Simulation summary

Calculations on the γ-line for a rigid shift of 1/3[-12-10] on the (10-10) plane of ruthenium [No. 194] (εzz = +3% (z ∥ plane normal), enthalpy at the corresponding fixed σzz) with RPBE on r²SCAN geometries (remark: not checked against measurements) yield an unstable stacking fault energy γ_usf with in-plane relaxation also allowed of 755 mJ/m².

With PBEsol, we obtain for TiO2 (anatase, 8 f.u.) with Ti partially replaced by 1 Y and 1 V (most stable of the configurations considered, cell and ions relaxed without stress, Cm (No. 8), a ≤ b along the ideal anatase axes) (remark: the same calculation in r2SCAN+rVV10 missed its lab check; functionals give different space groups; the cell is polar, so this may be a frozen ferroelectric's response) a frequency of the soft mode polarized along a of 30 1/cm, a soft-mode frequency along the b axis of 90 1/cm, a soft-mode frequency ωs in the c direction of 176 1/cm, a fractional soft-mode contribution to ε_ion along a of 0.90, a fraction of the b-axis ionic permittivity due to the soft mode of 0.14 and a Δε_soft/ε_ion along c of 0.23.

With r²SCAN with HSE06 band edges, we obtain for Pb on C's site in 4H-SiC [P63mc] (on the 2b site with 4 Si neighbours at a mean 1.88 Å, in the growth that favours it most, with chemical potentials relative to the elements of 0 eV for Pb and -0.59 eV for C) (remark: not converged with the cell's size; an unsure finite-size correction; not checked against measurements) an E_form at the VBM (q = +3) of 6.80 eV.

Calculations on [Sn(H3SiO4)(H2O)3]⁺(aq) (seesaw, singlet, ligand bound by 1 O, protonated at O ×3; ligand, in any protonation state: silicate) with B3LYP-D4/C-PCM with 12 explicit outer waters yield a ⟨r(Sn–O_lig)⟩ of 2.057 Å, a mean Sn–O(water) bond distance of 2.455 Å, a number of solute–outer water hydrogen bonds with the solute as donor of 9 and a number of hydrogen bonds accepted from outer-sphere water molecules of 4.

Calculations on the reaction TiCl4(g) + 4 SiH2I2(g) → TiSi2(s) + 2 SiCl2(g) + 8 HI(g), per TiCl4 consumed with r²SCAN+rVV10//rev-vdW-DF2 (remark: this method missed its lab check, putting depositions too far uphill) yield a ΔE_elec of reaction of 8.80 eV, a free energy change of the reaction at 200 °C, 1 bar of each gas of 5.33 eV, a free energy change of the reaction at 300 °C, 1 bar of each gas of 4.70 eV and a free energy change of the reaction at 400 °C, 1 bar of each gas of 4.06 eV.

In the lab, Ir (fcc, Fm-3m) shows a work function of 5.3 eV (polycrystal). With r²SCAN+rVV10 on rescaled PBEsol geometries, we obtain for the (301) surface of Ir [Fm-3m] (unreconstructed, vicinal to (100)) (remark: not checked against measurements) a work function Φ of 5.3 eV.

With DD-PBE0 on HSE06 geometries, we obtain for Cl on As's site in zinc-blende GaAs [F-43m] (charge +1, spin 1/2, about C3v symmetry, nucleus: As with 4 Ga at 2.44 to 2.45 Å, 10.19 Å from the atom with the most spin, mean of 3 alike) (remark: this charge is never the stable one) a CQ(⁷⁵As) of -3.68 MHz and a spin-up minus spin-down electron count in the atom's Voronoi cell of 0.003 electrons.

With transition-state theory on rev-vdW-DF2//r²SCAN+rVV10, we obtain for the reaction O-H* + InMe3 → O-InMe2* + CH4 (first ligand exchange) on low-cristobalite SiO2(101) with 4.9 single silanol groups per square nanometre (lateral cell area of 1.63 nm²) (remark: r2SCAN+rVV10 missed its lab check on barriers) a log₁₀ of the first-order rate constant for reaction from the adsorbed state, in s⁻¹, at 300 °C of 8.0 and a log₁₀ of the first-order rate constant for reaction from the adsorbed state, in s⁻¹, at 400 °C of 8.6.

With LAK on r²SCAN geometries, we obtain for an O atom (bonded to 1 In and 2 Ga; to 2 In and 2 Ga without the defect; 1.80 Å from the defect) at interstitial H (charge -1; as a hydroxyl; nearest metals Ga at 2.4 Å, Ga at 2.4 Å, In at 2.6 Å, In at 2.7 Å and In at 2.9 Å) in amorphous InGaZnO4 (cooled at 3 K/ps) (remark: such values missed their lab check; a learned potential made the glass; metals trap two of the electrons, and in HSE06 such forms are almost never as stable as charge +1) a C_Q(¹⁷O) of 2.99 MHz.

Calculations on the ligand transfer F* + SiHCl(CH3)2 → Cl* + SiHF(CH3)2, which hands Cl to a top Al atom (originally bonded to 5 F) on α-AlF3(01-12) at its fivefold site (1.92 nm² cell) with ωB97M-V//r²SCAN+rVV10 (remark: r2SCAN+rVV10 missed its lab check on barriers) yield an activation barrier relative to the adsorbed state of 0.60 eV, a transition state energy with respect to the separated reactants of -0.50 eV and a reverse activation energy from the adsorbed products of 0.47 eV.

Calculations on the etch step (*Si)2(*SiH)SiH + H2O(g) → (*Si)2SiH(OH) + *SiH2 (H2O breaking the Si-Si dimer bond) on Si(100)-(2×1), with one H on each dimer atom (1.18 nm² cell) with ωB97M-V//r²SCAN+rVV10 (remark: r2SCAN+rVV10 missed its lab check on barriers) yield an activation barrier relative to the adsorbed state of 1.46 eV, a transition state energy with respect to the separated reactants of 1.20 eV, an Eb,rev of 2.05 eV and an Ea,overall (largest rise from any state to a later one) of 1.46 eV.

Calculations on an isolated system of one neutral iron atom and one neutral bismuth atom (pair energy minus the sum of the isolated-atom energies, lowest state found) with scalar-relativistic LDA (remark: not checked against measurements; lacks spin-orbit coupling, which matters here) yield a potential energy of interaction with the atoms 1.6 Å apart of 11.31 eV, a potential energy of interaction with the atoms 1.8 Å apart of 2.281 eV, a potential energy of interaction with the atoms 2 Å apart of -1.241 eV, a potential energy of interaction with the atoms 2.2 Å apart of -2.542 eV and a potential energy of interaction with the atoms 2.4 Å apart of -2.768 eV.

With r²SCAN+rVV10, we obtain for the reaction Zn-O + H2O → Zn-OH + H-O of one molecule with one Zn-O bond in Zn2SiO4 glass (for one 1.9 Å Zn–O linkage taken as typical, its attacked Zn having 4 bonds to O and its outgoing O having 1 to Si and 2 to Zn, at 113° and 119° to the linkage) (remark: this method missed its lab check on reaction energies; a learned potential made the glass; other bonds change too; the search is unsure in glasses with a metal; the attacked bond doesn't fully break; includes a lasting rearrangement of the glass) a ΔrE relative to the infinitely separated molecule and glass, negative if exoergic of 0.66 eV.

With HSE06 on r²SCAN+rVV10 geometries, we obtain for a vacancy of O at the 180° domain wall on (21-30) in wurtzite ZnO (an IDB* with a kink every 2½ cells, whose step moves those kinks, charge +2, one defect per 89 Å² of wall) (remark: not checked against measurements) a DW migration barrier, defect-free, same wall area of 0.486 eV.

With rev-vdW-DF2, we obtain for Al(CH3)2Cl(ads) → Al(CH3)2(ads) + Cl(ads) on Al-terminated RuAl(100) (remark: this method missed its lab check) a forward activation barrier from the adsorbed reactant of 0.54 eV and an energy of the activated complex relative to the reactant in the gas phase of -1.24 eV.

With r²SCAN+rVV10//rev-vdW-DF2, we obtain for adsorbed AlI3 on NiAl(110) (mixed Al/Ni termination, Al precoverage 12.8 nm⁻²) (lateral cell area: 0.94 nm²) (remark: the same calculation in rev-vdW-DF2 missed its lab check on clean surfaces) an E_ads (negative if bound) of -1.81 eV.

With TASK, we obtain for the oxygen vacancy near the interface of a HfO2/SiO2 bilayer on (001)-oriented Si0.75Ge0.25 strained to the lattice parameter of Si (0.1 Å inside the amorphous SiO2 layer, measured from interface 1 with the upper (001) face of Si0.75Ge0.25) (remark: one site in one model; shallow levels aren't counted) a defect charge q stable over the whole Si0.75Ge0.25 bandgap of 0.00 e.

Calculations on the reaction O-H* + MoO2Cl2 → O-MoO2Cl* + HCl at a full inhibitor layer of trimethoxy(propyl)silane (bound by Si(nPr)(OMe)3 + H* → SiC5H13O2* + CH4O; 2.0 per nm²), less one molecule per cell, on amorphous TiO2 with 4.1 OH per nm² (1.46 nm² cell) with r²SCAN+rVV10 (remark: one patch of a glass that a learned potential made) yield a reacting H–Cl bond distance at the saddle point of 1.44 Å, a reacting Mo–O bond distance at the saddle point of 2.17 Å, a reacting O–H bond distance at the saddle point of 1.34 Å and a reacting Mo–Cl bond distance at the saddle point of 3.00 Å.

Calculations on the elementary step AlHCl* → AlCl* + H* at the Al/Ir-terminated (110) surface of IrAl with harmonic transition-state theory on optB88-vdW//rev-vdW-DF2 (remark: the same calculation in rev-vdW-DF2 missed its lab check on barriers; a bond is so stretched that an adsorbate may be little more than its pieces) yield a log10 of the rate constant of the forward reaction in s⁻¹ at 200 °C of 12.0, a log10 of the rate constant of the forward reaction in s⁻¹ at 300 °C of 12.2 and a log10 of the rate constant of the forward reaction in s⁻¹ at 400 °C of 12.4.

Calculations on an In atom (neighbours O at 2.07, 2.12, 2.16, 2.26 and 2.40 Å; nearest metal Ga at 2.85 Å; 2.25 Å from the defect) at an O vacancy (charge +1; the missing O was bonded to 1 In and 2 Ga; nearest metals Ga at 1.8 Å, In at 2.3 Å, Ga at 3.0 Å, Zn at 3.1 Å and Ga at 3.4 Å) in amorphous indium gallium zinc oxide with an atomic ratio of In:Ga:Zn = 1:1:2 with LAK on r²SCAN geometries (remark: not checked against measurements; a learned potential made the glass; it may ionize in a larger cell; the isotropic part lacks core polarization; this form is never the stable one in HSE06) yield a Fermi contact term for ¹¹⁵In of 978 MHz, a principal ¹¹⁵In hyperfine coupling constant of least magnitude of 940 MHz, an intermediate-magnitude principal value of the ¹¹⁵In hyperfine tensor of 944 MHz and a ¹¹⁵In A-tensor principal value (largest by absolute value) of 1050 MHz.

Calculations on the Mo(100) surface carrying 1.3 adsorbed chlorine atoms per nm², with no termination before adsorption (A = 0.79 nm² per surface cell) with r²SCAN+rVV10 (remark: a rebuilt layer, which a real surface needn't reach; from a provisional projection; r2SCAN+rVV10's magnetism here may be an artefact) yield an initial mean ICOHP of intact Mo–Mo backbonds, surface Mo later bonded to 1 added Cl of -2.24 eV and a final-state average ICOHP of the unbroken back bonds to Mo of surface Mo atoms having 1 added Cl neighbors of -2.16 eV.

With B3LYP-D4/C-PCM, we obtain for B-O cleavage by aqueous OH⁻ etchant in a BF2-OSi(OH)3 cluster model of BSG (borosilicate glass) (3 additional explicit H₂O, etchant at 1 mol L⁻¹, associative reaction path) (remark: this method missed its lab check; rough, as its top isn't a saddle) a Gibbs free energy at 25 °C of the upper point relative to the lower point (points taken from the ωB97M-V barrier) of 90.8 kJ mol⁻¹.

Calculations on the formation of [Si(OH)3(OSiH2BH3)]⁻ and H2O from [Si(OH)3(SiH2BH3)]⁻ and H2O2 in aqueous solution (undissociated solutes at 1 mol L⁻¹ in pure water, no explicit solvent molecules) with LC-ωPBE-D3(BJ)/SMD//B3LYP-D4 (remark: checked against only a few measurements) yield a free-energy change ΔG from reactants to products at 25 °C of -536.5 kJ mol⁻¹.

With r²SCAN, we obtain for an O atom (of a hydroxyl; neighbours In at 2.20 Å (which has 5 O), In at 2.26 Å (5 O), In at 2.36 Å (4 O); H at 0.972 Å; 0.97 Å from the defect) at an O vacancy holding two H (charge +2; as one H on metal and a hydroxyl; the missing O was bonded to 2 In and 2 Zn; nearest metals In at 2.0 Å, Zn at 2.2 Å, In at 2.4 Å, Zn at 2.7 Å and Zn at 3.1 Å) in amorphous indium gallium zinc oxide with an atomic ratio of In:Ga:Zn = 3:1:1 (remark: such values missed their lab check; a learned potential made the glass) a C_Q(¹⁷O) of -5.04 MHz and an EFG asymmetry parameter η of 0.45.